Calculated properties

1. β-Si3N4(0001) with 6.0 NH2 and 6.0 NH per nm², band of the bend of NH bonded to two Si (the lower in wavenumber of 2 such; one mode per cell) at the reacting site before the step N-HfCl(NH2)2* + NH3 → N-Hf(NH2)3* + HCl (earlier: HfCl4 binds at N-H and loses Cl as HCl, then NH3 replaces the grafted group's Cl with NH2, releasing HCl (twice)), 1.5 nm² cell: rev-vdW-DF2 (remark: not checked against measurements; less sure, as it couples to atoms that were held) infrared intensity (per cell, field normal to the surface) 3.1 km/mol
2. gas-phase ligand exchange MoH2(EtCp)2 + AlH3 → MoH3(EtCp) + AlH2(EtCp): ωB97X-D3(BJ) Mo-C distance (reacting bond in the first reactant) 2.22 Å, Mo-C Mayer bond order (reacting bond in the first reactant) 2.37, Hirshfeld charge on the Mo in the first reactant 0.35 e, Al-H distance (reacting bond in the second reactant) 1.59 Å, Al-H Mayer bond order (reacting bond in the second reactant) 0.95, Hirshfeld charge on the Al in the second reactant 0.49 e
3. zinc-blende GaAs (F-43m, cubic), O-S pair (O(As)–S(As)), charge +1, spin 1/2, about Cs symmetry, nucleus: As with 4 Ga at 2.44 to 2.48 Å, 2.48 Å from the atom with the most spin, mean of 2 alike: PBEsol on HSE06 geometries (remark: this charge is never the stable one; the isotropic part lacks core polarization; in a test radical the isotropic part was over 25% off the all-electron value) isotropic ⁷⁵As hyperfine coupling a 95.5 MHz, axial ⁷⁵As hyperfine coupling b (A∥ = a + 2b) 25.4 MHz
4. nitrogen vacancy with an added fluorine atom near the interface of Al2SiO5 deposited on GaN(0001), 1.5 Å into the GaN from interface 1, the Ga face, (0001), of GaN against Al2SiO5: DFT (r2SCAN) (remark: one site in one model; the defect moves or rebonds away from this site; includes a wider rearrangement of the stack; not checked against measurements) binding energy (positive if bound) relative to interstitial F 5.1 Å into the GaN (Fermi level at the VBM of GaN) 2.49 eV, binding energy (positive if bound) relative to interstitial F 5.1 Å into the GaN (Fermi level at mid-gap of GaN) 2.49 eV